CaAu2Si2 (I4/mmm) by PBEsol -> B_0 106 GPa